PdInSn [No. 69]
functional: r²SCAN
incompressibility: 94 GPa

GaAsSb (50% Sb)/InAlAs (25% In) heterojunction grown on InP(001)
functional: HSE06+SOC
conduction-band edge of In0.25Al0.75As above that of GaAs0.5Sb0.5: 0.301 eV
valence-band edge of GaAs0.5Sb0.5 above that of In0.25Al0.75As: 0.711 eV
calculated E_g(GaAs0.5Sb0.5): 0.741 eV
calculated E_g(In0.25Al0.75As): 1.75 eV

Sb(0001)/single-layer Sb2Te3 contact
functional: r2SCAN+rVV10
unrelaxed work of separation W_sep: 0.364 J/m²
height of the monolayer above the substrate surface: 2.90 Å
work function Φ of the contact: 4.18 eV
change in vacuum level upon adsorption of the 2D material: 0.0247 eV

V3CrB2 [No. 38]
functional: r²SCAN
net magnetization: 0.05 μB per atom

HgIn(11-20) on a BP(110) substrate, coincidence cell 2
functional: r2SCAN+rVV10
remark: this method failed a lab check: work of separation
interface separation energy: 1.41 J/m²

Al(111) on a ZnF2(101) substrate
functional: r2SCAN+rVV10
remark: this method failed a lab check: work of separation
interface separation energy: 1.03 J/m²

NiSb2(101) on a SnF4(001) substrate
functional: r2SCAN+rVV10
minimum atom–atom distance between film and substrate: 2.61 Å
interface dipole potential: -2.26 eV

Fm-3m LiF(100) on P63/mmc WSe2(0001)
functional: r2SCAN+rVV10 with HSE06 band edges
valence-band edge of LiF above that of WSe2: -4.30 eV
conduction-band edge of LiF above that of WSe2: 6.14 eV

HoCoNi2Be2 [Cmmm], (201) surface
functional: r²SCAN
γ_surf: 2.11 J/m²

Fm-3m Cu(111) on R-3c GaF3(0001), fit 3
functional: r2SCAN+rVV10
minimum atom–atom distance between film and substrate: 2.01 Å
interface dipole potential: -1.62 eV

P63mc ZnO(11-20) on R-3m Ba3V2O8(0001)
functional: r2SCAN+rVV10
interface separation energy: 0.805 J/m²
minimum atom–atom distance between film and substrate: 2.03 Å
interface dipole potential: 2.61 eV

Cmcm NiB(010) on C2/m Ga2O3(100)
functional: r2SCAN+rVV10
minimum atom–atom distance between film and substrate: 2.13 Å
interface dipole potential: 0.612 eV

Fe(110)/Y2O3(110) interface
functional: r2SCAN+rVV10
remark: this method failed a lab check: a work of adhesion's change between two substrates
work of interfacial separation per unit area: 1.64 J/m²
work of adhesion (limited to the metal's work of cohesion): 1.64 J/m²
equilibrium wetting angle θ_eq: 115 degrees

Zr6Ni20P13 [P-6]
functional: r²SCAN
shear modulus G: 91 GPa
tensile modulus: 239 GPa

Ti(0001) on a cubic BN(110) substrate
functional: r2SCAN+rVV10
remark: this method failed a lab check: work of separation
interface separation energy: 3.85 J/m²

Ti5Si4(101) deposited on BAs(110), coincidence cell 2
functional: r2SCAN+rVV10 with HSE06 band edges
remark: this method failed a lab check: a barrier's change between two metals on one substrate
barrier height Φ_Bn: 1.21 eV
barrier height Φ_Bp: 0.549 eV

SnSe2 on HfSeS
functional: r2SCAN+rVV10 with HSE06 band edges
conduction-band edge of SnSe2 above that of HfSeS: -0.328 eV

Pt(111) on a cubic HfO2(111) substrate
functional: r2SCAN+rVV10
remark: this method failed a lab check: work of separation
interface separation energy: 1.25 J/m²

TiSe2(0001) on a NiSi(111) substrate
functional: r2SCAN+rVV10
interface separation energy: 1.28 J/m²
minimum atom–atom distance between film and substrate: 2.23 Å
contact potential across the interface: 0.979 eV

hexagonal MoTe2(0001) on a cubic HfO2(111) substrate, coincidence cell 2
functional: r2SCAN+rVV10
interface separation energy: 0.342 J/m²
minimum atom–atom distance between film and substrate: 3.22 Å
interface dipole potential: 0.0539 eV

NaBr(100)/Nd2O2Se(0001) heterojunction
functional: r2SCAN+rVV10 with HSE06 band edges
remark: 4f levels left out
valence-band edge of NaBr above that of Nd2O2Se: -2.15 eV
conduction-band edge of NaBr above that of Nd2O2Se: 0.204 eV

Ti5Te4(100) on a BaSnO3(110) substrate
functional: r2SCAN+rVV10
remark: this method failed a lab check: work of separation
interface separation energy: 1.54 J/m²

Ge/SiGe (84.375% Ge) heterojunction grown on Si0.25Ge0.75(001)
functional: HSE06+SOC
conduction-band edge of Si0.15625Ge0.84375 above that of Ge: 0.0333 eV
valence-band edge of Ge above that of Si0.15625Ge0.84375: 0.162 eV
calculated E_g(Ge): 0.704 eV
calculated E_g(Si0.15625Ge0.84375): 0.899 eV

monoclinic Ga2O3(100)/Y6WO12(11-20) heterojunction
functional: r2SCAN+rVV10 with HSE06 band edges
valence-band edge of Ga2O3 above that of Y6WO12: -1.62 eV
conduction-band edge of Ga2O3 above that of Y6WO12: -1.87 eV